- monoclinic AgCNO in No. 11, S_{O} center, 1 in every 8 substituted: optB88-vdW (remark: doubtful: it includes the strain energy of another functional's geometry) substitution energy 0.86 eV
- MnFeSi2 in Fm-3m, Cu substituting for Mn, 1 in 8: r²SCAN-L (remark: doubtful: it includes the strain energy of another functional's geometry) substitution energy 0.90 eV
- tetragonal Ga3MgY4 in No. 123, Ag_{Mg} center, 1 in every 4 substituted: r²SCAN+SOC (remark: doubtful: it includes the strain energy of another functional's geometry) substitution energy -0.57 eV
- AgAlO2 in Pna21, Ru substituting for Ag, 1 in 8: AM05 (remark: doubtful: it includes the strain energy of another functional's geometry) substitution energy 3.37 eV
- LaMn2BSi2 in P4/mmm, Sn substituting for Si, 1 in 8: MACE-MPA-0 (machine-learned potential) substitution energy 1.04 eV
- orthorhombic bismuth selenoiodide in No. 62, Br_{I} center, 1 in every 8 substituted: DFT (PBEsol) substitution energy -0.26 eV
- TiO in P-62m, Fe substituting for Ti (6-fold site), 1 in 18: DFT (PBEsol) substitution energy 3.84 eV
- L12 Fe3Pt in Pm-3m, Au substituting for Pt, 1 in 8: r²SCAN+rVV10 substitution energy 0.96 eV